Calculated properties

1. α-quartz SiO2, Cu_i-C_O, total magnetization (μB): 1 for q = 0, 0 for q = -1, metastable minimum for q = -1: DD-r2SCAN (remark: such values missed their lab check) emission width at 0 K (electron capture at charge 0) 0.61 eV, emission width at 0 K (hole capture at charge -1) 0.63 eV
2. adsorbate-free InP(001)-2×4 with mixed dimers, reaction SbH3(g) → SbH2* + H* (dissociative adsorption; SbH2 goes to the In atom and H to the P atom) at the two atoms of one dimer (bare In and bare P), 2.77 nm² surface cell: r2SCAN+rVV10 (remark: charges from the smooth valence density) total Bader charge of the atoms that came from the gas (at the transition state) -0.30 e, total Bader charge of the atoms that came from the gas (with the products adsorbed) -0.61 e
3. amorphous indium gallium oxide with an atomic In:Ga ratio of 2:1, O atom (bonded to 2 In and 1 Ga at 1.81 to 2.12 Å), melt-quench model no. 3, without defects: r2SCAN (remark: such values missed their lab check; a learned potential made the glass) quadrupole coupling C_Q of ¹⁷O 5.36 MHz, field-gradient asymmetry η 0.63
4. Si on Ga's site with added H near the interface of pseudomorphic Al0.25Ga0.75N on GaN(0001), 4.2 Å into the Al0.25Ga0.75N from interface 1, the Ga face, (0001), of GaN against Al0.25Ga0.75N: r2SCAN (remark: one site in one model; the passivant doesn't stay bonded at the defect; its depth differs with its charge; not checked against measurements) binding energy (positive if bound) relative to a free H atom (Fermi level at the VBM of GaN) 2.29 eV, binding energy (positive if bound) relative to a free H atom (Fermi level at mid-gap of GaN) 1.10 eV
5. the reaction ZrCl4* → ZrCl3* + Cl* on Al-terminated D023-ZrAl3(110): rev-vdW-DF2 Zr-Cl distance in the transition state (breaking bond) 5.70 Å, magnitude of the transition state's imaginary frequency (rigid slab) 42 cm-1, net Bader charge on the adsorbate in the transition state -1.68 e, zero-point correction to the forward barrier -0.02 eV
6. Cl transfer from adsorbed MoCl5 to the Mo/Si-terminated tetragonal MoSi2(110) surface to give MoCl4* and Cl*: harmonic transition-state theory on r2SCAN+rVV10//rev-vdW-DF2 (remark: the same calculation in rev-vdW-DF2 missed its lab check on barriers) log10 of the forward rate constant in s⁻¹ (200 °C) 8.6, log10 of the forward rate constant in s⁻¹ (300 °C) 9.4, log10 of the forward rate constant in s⁻¹ (400 °C) 10.0, log10 of the backward rate constant in s⁻¹ (300 °C, per site at unit coverages) 3.8, log10 of the reaction probability per collision from the gas (300 °C) 0.0
7. non-crystalline Ga2O3, O atom (neighbours Ga at 1.86 Å (which has 4 O), Ga at 1.88 Å (4 O), Ga at 1.91 Å (4 O); 3.26 Å from the defect) at an O vacancy holding one H (charge +1; as H on metal; the missing O was bonded to 3 Ga; nearest metals Ga at 1.9 Å, Ga at 2.1 Å, Ga at 2.1 Å, Ga at 3.0 Å and Ga at 3.2 Å): r2SCAN (remark: such values missed their lab check; a learned potential made the glass) quadrupole coupling C_Q of ¹⁷O 6.19 MHz, field-gradient asymmetry η 0.35
8. CH3CH(CH3)NCHCH3* → CH3CH(CH3)NCCH3* + H* on the Al-terminated Ni2Al3(10-11) surface: harmonic transition-state theory on optB88-vdW//rev-vdW-DF2 (remark: the same calculation in rev-vdW-DF2 missed its lab check on barriers) log10 of the forward rate constant in s⁻¹ (200 °C) 9.3, log10 of the forward rate constant in s⁻¹ (300 °C) 10.0, log10 of the forward rate constant in s⁻¹ (400 °C) 10.5, log10 of the backward rate constant in s⁻¹ (300 °C, per site at unit coverages) 9.0, log10 of the reaction probability per collision from the gas (300 °C) 0.0